DFT results

r²SCAN predicts that Ti2V3Si4 [P2_1/c, No. 14] has a Ti 3d PDOS per atom integrated over occupied states of 3.0, a titanium 3d band centre (filled states only, Fermi level at zero) of -2.27 eV, a V 3d PDOS per atom integrated over occupied states of 4.1, a vanadium 3d band centre (filled states only, Fermi level at zero) of -2.24 eV, a Si 3p PDOS per atom integrated over occupied states of 3.0 and a silicon 3p band centre (filled states only, Fermi level at zero) of -3.95 eV. r²SCAN gives MgCuZn [P-4m2, No. 115] a Cu 3d PDOS per atom integrated over occupied states of 9.8, a copper 3d band centre (filled states only, Fermi level at zero) of -3.16 eV, a Zn 3d PDOS per atom integrated over occupied states of 10 and a zinc 3d band centre (filled states only, Fermi level at zero) of -7.72 eV. r²SCAN predicts that CaGeO3 [R-3, No. 148] has a Ge 4s PDOS per atom integrated over occupied states of 0.6, a mean energy of the filled germanium 4s states measured from the valence band edge of -6.76 eV, a Ge 4p PDOS per atom integrated over occupied states of 1.0, a mean energy of the filled germanium 4p states measured from the valence band edge of -3.75 eV, an O 2p PDOS per atom integrated over occupied states of 5.1 and a mean energy of the filled oxygen 2p states measured from the valence band edge of -1.82 eV. r²SCAN predicts that IrAgZn2 [P4/mmm, No. 123] has an Ir 5d PDOS per atom integrated over occupied states of 8.5, an iridium 5d band centre (filled states only, Fermi level at zero) of -2.61 eV, an Ag 4d PDOS per atom integrated over occupied states of 9.9, a silver 4d band centre (filled states only, Fermi level at zero) of -5.78 eV, a Zn 3d PDOS per atom integrated over occupied states of 10 and a zinc 3d band centre (filled states only, Fermi level at zero) of -7.64 eV. r²SCAN gives ScPd6Ga [Cmmm, No. 65] a Ga 4p PDOS per atom integrated over occupied states of 2.0 and a gallium 4p band centre (filled states only, Fermi level at zero) of -3.86 eV. r²SCAN gives Mg4NbPd5 [P4/mmm] a Nb 4d PDOS per atom integrated over occupied states of 4.2, a niobium 4d band centre (filled states only, Fermi level at zero) of -2.18 eV, a Pd 4d PDOS per atom integrated over occupied states of 9.5 and a palladium 4d band centre (filled states only, Fermi level at zero) of -3.42 eV. r²SCAN gives W3Mo [Cmmm] a W 5d PDOS per atom integrated over occupied states of 4.9, a tungsten 5d band centre (filled states only, Fermi level at zero) of -3.24 eV, a Mo 4d PDOS per atom integrated over occupied states of 5.2 and a molybdenum 4d band centre (filled states only, Fermi level at zero) of -3.07 eV. r2SCAN+rVV10 gives Zr4AsTe5 [C2/m] a Zr 4d PDOS per atom integrated over occupied states of 3.0, a zirconium 4d band centre (filled states only, Fermi level at zero) of -2.85 eV, an As 4s PDOS per atom integrated over occupied states of 1.5, an arsenic 4s band centre (filled states only, Fermi level at zero) of -12.06 eV, an As 4p PDOS per atom integrated over occupied states of 3.8 and an arsenic 4p band centre (filled states only, Fermi level at zero) of -4.21 eV. r2SCAN+rVV10 predicts that TlAgTe3 [C2/c, No. 15] has a Tl 6s PDOS per atom integrated over occupied states of 1.9, a mean energy of the filled thallium 6s states measured from the valence band edge of -5.19 eV, a Tl 6p PDOS per atom integrated over occupied states of 1.2, an Ag 4d PDOS per atom integrated over occupied states of 9.8, a mean energy of the filled silver 4d states measured from the valence band edge of -4.39 eV and a Te 5s PDOS per atom integrated over occupied states of 1.9. r2SCAN+U predicts that UW3O11 [Pmma, No. 51] has a U 6d PDOS per atom integrated over occupied states of 1.5, a uranium 6d band centre (filled states only, Fermi level at zero) of -6.20 eV, a U 5f PDOS per atom integrated over occupied states of 2.5, a uranium 5f band centre (filled states only, Fermi level at zero) of -3.52 eV, a W 5d PDOS per atom integrated over occupied states of 3.1 and a tungsten 5d band centre (filled states only, Fermi level at zero) of -6.24 eV. r²SCAN predicts that Ta4Cr3 [P6/mmm, No. 191] has a Ta 5d PDOS per atom integrated over occupied states of 4.0, a tantalum 5d band centre (filled states only, Fermi level at zero) of -2.12 eV, a Cr 3d PDOS per atom integrated over occupied states of 5.1 and a chromium 3d band centre (filled states only, Fermi level at zero) of -1.82 eV. r²SCAN gives Rb2K3NpO6 [C2/m, No. 12] a Np 5f PDOS per atom integrated over occupied states of 3.5, a mean energy of the filled neptunium 5f states measured from the valence band edge of -1.58 eV, an O 2p PDOS per atom integrated over occupied states of 4.8 and a mean energy of the filled oxygen 2p states measured from the valence band edge of -1.39 eV. r²SCAN gives SrIr2Ge2 [I4/mmm, No. 139] an Ir 5d PDOS per atom integrated over occupied states of 8.2, an iridium 5d band centre (filled states only, Fermi level at zero) of -3.23 eV, a Ge 4s PDOS per atom integrated over occupied states of 1.5, a germanium 4s band centre (filled states only, Fermi level at zero) of -9.46 eV, a Ge 4p PDOS per atom integrated over occupied states of 3.0 and a germanium 4p band centre (filled states only, Fermi level at zero) of -4.05 eV. r²SCAN gives RaZrSi3O9 [P-6c2] a Zr 4d PDOS per atom integrated over occupied states of 1.7, a mean energy of the filled zirconium 4d states measured from the valence band edge of -3.24 eV, a Si 3p PDOS per atom integrated over occupied states of 0.9, a mean energy of the filled silicon 3p states measured from the valence band edge of -4.27 eV, an O 2p PDOS per atom integrated over occupied states of 5.1 and a mean energy of the filled oxygen 2p states measured from the valence band edge of -2.48 eV. r²SCAN predicts that KLi3B4O8 [R-3, No. 148] has a K 3p PDOS per atom integrated over occupied states of 6.0, a mean energy of the filled potassium 3p states measured from the valence band edge of -11.27 eV, a B 2p PDOS per atom integrated over occupied states of 1.1, a mean energy of the filled boron 2p states measured from the valence band edge of -4.92 eV, an O 2p PDOS per atom integrated over occupied states of 5.0 and a mean energy of the filled oxygen 2p states measured from the valence band edge of -2.71 eV. r²SCAN gives HgMnIO6 [C2, No. 5] a Hg 5d PDOS per atom integrated over occupied states of 9.9, a mercury 5d band centre (filled states only, Fermi level at zero) of -6.07 eV, a Mn 3d PDOS per atom integrated over occupied states of 4.9, a manganese 3d band centre (filled states only, Fermi level at zero) of -3.47 eV, an I 5p PDOS per atom integrated over occupied states of 1.4 and an iodine 5p band centre (filled states only, Fermi level at zero) of -7.98 eV.